First-principles data

At the PBE0-D3(BJ)//ωB97X-D3(BJ) level, the gas-phase oxygen transfer Ru(chd)(CO)2 + N2O → RuO(chd)(CO)2 + N2 (chd: 1,3-cyclohexadiene) (remark: the same calculation in ωB97M-V missed its lab check on transition metals' reaction enthalpies; a species has a lower, rearranged form) shows a 298 K reaction enthalpy of -90.2 kJ/mol.
At the PW6B95-D3(BJ)//ωB97X-D3(BJ) level, the gas-phase oxidative addition CoCp(CO) + Si2H6 → Co(SiH3)2Cp(CO) (remark: the same calculation in ωB97M-V missed its lab check on transition metals' reaction enthalpies) shows a 298 K reaction enthalpy of -101.1 kJ/mol.
At the r2SCAN-D4//PBE0-D3(BJ) level, the gas-phase reaction GaH2(NHtBu) → GaH2(NH2) + Me2C=CH2 (remark: not checked against measurements) shows a ΔH_298K for the reaction of 61.4 kJ/mol.
At the PBE0-D3(BJ)//ωB97X-D3(BJ) level, the gas-phase reaction HCl + Si(NH2)4 → NH3 + SiCl(NH2)3 (second reactant: a molecular model of an amino group; surface modeled: silicon nitride) (remark: not checked against measurements) shows a 298 K reaction enthalpy of -44.3 kJ/mol.
At the PBE0-D3(BJ) level, the gas-phase reaction Mg(acac)2 + H2O → Mg(OH)(acac) + Hacac (acac: acetylacetonato) (remark: not checked against measurements) shows a ΔH_298K for the reaction of 138.4 kJ/mol and an entropy of reaction at 298 K and 1 bar of 65 J/(mol K).
According to PBE0-D3(BJ), the gas-phase reaction IrF5 + NH3 → IrF4(NH2) + HF (remark: not checked against measurements; a ground state's spin is unsure) has a ΔH_298K for the reaction of -127.2 kJ/mol and an entropy of reaction at 298 K and 1 bar of -28 J/(mol K).
According to r2SCAN-D4//ωB97X-D3(BJ), the gas-phase reaction Ru(C2H5)Cp(CO) + SiH3NHSiH3 → RuH(N(SiH3)2)(C2H5)Cp(CO) (second reactant: a molecular model of an imide bridge; surface modeled: silicon nitride) (remark: not checked against measurements; a species has a lower, rearranged form) has a 298 K reaction enthalpy of 27.8 kJ/mol.
At the ωB97M-V//PBE0-D3(BJ) level, the gas-phase reaction BiF3 + NH3 → BiF2(NH2) + HF (remark: not checked against measurements) shows a ΔH_298K for the reaction of 58.0 kJ/mol, a ΔrG (298 K, 1 bar) of 54 kJ/mol, a ΔrG (500 K, 1 bar) of 52 kJ/mol and a ΔrG (700 K, 1 bar) of 49 kJ/mol.
According to ωB97M-V//PBE0-D3(BJ), the gas-phase reaction AlH2(CH3CH(CH3)O) → AlH2 + CH3CH(CH3)O (remark: not checked against measurements) has a ΔH_298K of reaction of 491.2 kJ/mol.
According to PBE0-D3(BJ), the gas-phase reaction Zr(CH3)2Cp2 → Zr(CH3)2Cp + Cp (remark: not checked against measurements) has a ΔH_298K of reaction of 417.9 kJ/mol and an entropy of reaction at 298 K and 1 bar of 245 J/(mol K).
According to optB88-vdW//PBE0-D3(BJ), the gas-phase reaction Al(N(CH3)2)2(MeCp) → Al(N(CH3)2)2 + MeCp (remark: not checked against measurements) has a ΔH_298K of reaction of 279.4 kJ/mol.
At the PW6B95-D3(BJ)//ωB97X-D3(BJ) level, the gas-phase oxidative addition Rh(acac) + N2H4 → Rh(acac)(NH2)2 (acac: acetylacetonate) (remark: the same calculation in ωB97M-V missed its lab check on transition metals' reaction enthalpies; a ground state's spin is unsure) shows a 298 K reaction enthalpy of -250.2 kJ/mol.
According to ωB97M-V//ωB97X-D3(BJ) (ωB97X-V for some structures), the gas-phase oxidative addition MoCp(CO)(NO) + SiH2Cl2 → MoH(SiHCl2)Cp(CO)(NO) (remark: this method missed its lab check on transition metals' reaction enthalpies; the bond is only partly broken in the product) has a 298 K reaction enthalpy of -175.7 kJ/mol, a Gibbs free energy change for the reaction at 100 °C and 1 bar of -105.6 kJ/mol, a Gibbs free energy change for the reaction at 200 °C and 1 bar of -86.0 kJ/mol, a Gibbs free energy change for the reaction at 300 °C and 1 bar of -66.6 kJ/mol and a Gibbs free energy change for the reaction at 400 °C and 1 bar of -47.2 kJ/mol.
According to PBE0-D3(BJ), the gas-phase reaction Si(nPr)(NMe2)3 → SiH(NMe2)3 + propene (remark: not checked against measurements) has a ΔH_298K for the reaction of 127.4 kJ/mol and an entropy of reaction at 298 K and 1 bar of 177 J/(mol K).
At the optB88-vdW//PBE0-D3(BJ) level, the gas-phase reaction Zr(CH3O)(MeCp)2(CH3) → Zr(CH3O)(MeCp)(CH3) + MeCp (remark: not checked against measurements) shows a ΔH_298K of reaction of 369.7 kJ/mol.
According to r2SCAN-D4//PBE0-D3(BJ), the gas-phase reaction SiH3CH2CHCH2 → CH3CHCH2 + SiH2 (remark: not checked against measurements) has a ΔH_298K of reaction of 242.8 kJ/mol.
At the r2SCAN-D4//PBE0-D3(BJ) level, the gas-phase reaction GaH2(OSiMe3) → GaH + SiMe3(OH) (remark: not checked against measurements) shows a ΔH_298K for the reaction of 157.6 kJ/mol.
At the r2SCAN-D4//PBE0-D3(BJ) level, the gas-phase reaction RuF3 + H2 → RuHF2 + HF (remark: not checked against measurements) shows a ΔH_298K for the reaction of -33.2 kJ/mol.
According to CCSD(T)//PBE0-D3(BJ), the gas-phase reaction SbH3 + NH3 → SbH2(NH2) + H2 (remark: not checked against measurements) has a ΔH_298K for the reaction of 36.6 kJ/mol.
At the CCSD(T)//PBE0-D3(BJ) level, the gas-phase reaction Si(NMe2)3(OtBu) → Si(NMe2)3(OH) + Me2C=CH2 (remark: not checked against measurements) shows a ΔH_298K for the reaction of 60.2 kJ/mol.
According to r2SCAN-D4//PBE0-D3(BJ), the gas-phase reaction SnH3(iPr) → SnH4 + propene (remark: not checked against measurements) has a ΔH_298K for the reaction of 91.0 kJ/mol.
At the ωB97M(2)//PBE0-D3(BJ) level, the gas-phase reaction SiCl3CH3 → CH3 + SiCl3 (remark: not checked against measurements) shows a ΔH_298K of reaction of 401.5 kJ/mol.
At the RPBE//PBE0-D3(BJ) level, the gas-phase reaction Al(CH3CH(CH2)CH3)2Cl → AlH(CH3CH(CH2)CH3)Cl + CH3C(CH2)CH3 (remark: the same calculation in ωB97M-V missed its lab check) shows a ΔH_298K of reaction of 71.8 kJ/mol.
At the ωB97M(2)//PBE0-D3(BJ) level, the gas-phase reaction GaBr3 + NH3 → GaBr2(NH2) + HBr (remark: not checked against measurements) shows a ΔH_298K for the reaction of 69.8 kJ/mol.
At the r2SCAN-D4//PBE0-D3(BJ) level, the gas-phase reaction CuEt → CuH + C2H4 (remark: not checked against measurements) shows a ΔH_298K for the reaction of 116.9 kJ/mol.
At the PBE0-D3(BJ) level, the gas-phase reaction AlH(CH3)Cl → AlH(CH3) + Cl (remark: not checked against measurements) shows a ΔH_298K of reaction of 495.5 kJ/mol and an entropy of reaction at 298 K and 1 bar of 123 J/(mol K).
According to CCSD(T)//PBE0-D3(BJ), the gas-phase reaction Al(CH3CH(CH2)CH3)2I → AlH(CH3CH(CH2)CH3)I + CH3C(CH2)CH3 (remark: the same calculation in ωB97M-V missed its lab check) has a ΔH_298K of reaction of 109.9 kJ/mol.
According to r2SCAN-D4//ωB97X-D3(BJ), the gas-phase protolysis Co(tmeda)Cl2 + HCOOH → Co(tmeda)(HCOO)Cl + HCl (tmeda: tetramethylethylenediamine) (remark: the same calculation in ωB97M-V missed its lab check on transition metals' reaction enthalpies) has a 298 K reaction enthalpy of 29.1 kJ/mol.
According to CCSD(T)//ωB97X-D3(BJ), the gas-phase ligand exchange WO2Cl2 + AlI3 → WO2ClI + AlClI2 (remark: not checked against measurements) has a 298 K reaction enthalpy of -9.0 kJ/mol.
At the r2SCAN-D4//PBE0-D3(BJ) level, the gas-phase reaction Ga(hfac) + H2O → Ga(OH) + Hhfac (hfac: hexafluoroacetylacetonato) (remark: not checked against measurements) shows a ΔH_298K for the reaction of 65.8 kJ/mol.
At the RPBE//PBE0-D3(BJ) level, the gas-phase reaction CH2CHC(O)CHCHCCH → CH2CHCO + CHCHCCH (remark: not checked against measurements) shows a ΔH_298K of reaction of 346.9 kJ/mol.
According to r2SCAN-D4//PBE0-D3(BJ), the gas-phase reaction SiI(CH3)3 → Si(CH2)(CH3)2 + HI (remark: not checked against measurements) has a ΔH_298K of reaction of 310.7 kJ/mol.